{"compound": "LaCuIn4", "space_group": "Cmcm", "method": "r2SCAN", "shear modulus G [GPa]": 27.6, "elastic modulus (E) [GPa]": 72.5, "Poisson's ratio σ": 0.31, "theoretical density [g/cc]": 7.71, "modulus of hydrostatic compression [GPa]": 64.1, "elastic anisotropy (universal index)": 0.50}
{"compound": "LaMg2Sb2", "space_group": "P-3m1", "method": "r2SCAN+rVV10", "⟨V_Bader⟩(La) [Å3]": 25.7, "⟨V_Bader⟩(Mg) [Å3]": 7.5, "⟨V_Bader⟩(Sb) [Å3]": 51.6}
{"compound": "La2Pt6Si", "space_group": "C2/m", "method": "r2SCAN", "width of the photon-energy range with hyperbolic dispersion [eV]": 0.00, "average interband ε₂ between 800 and 2500 nm": 29}
{"compound": "NH4AlBP2O8(OH)", "space_group": "P21/c", "method": "r2SCAN", "hole effective mass along c [m₀]": 1.5}